Computed values

We ran the Bethe-Salpeter equation for an X-ray absorption spectrum (on r2SCAN's bands) on MgAlNOF6 [Imma] and found that its N K-edge XANES first-peak cross section (BSE) is 17.12 Mb. We ran DFT-r2SCAN on MnFe3 [Fm-3m] and found that its mean atomic volume is 12.5 Å³ per atom. When TcBr3 [Pmmn] is calculated with r2SCAN+rVV10, the formation energy per atom is -0.50 eV atom⁻¹. When IrB [F-43m] is calculated with HSE06+D3, of the electrons alone, at long wavelengths, the birefringence Δn is 0.000 and the index of refraction is 6.431.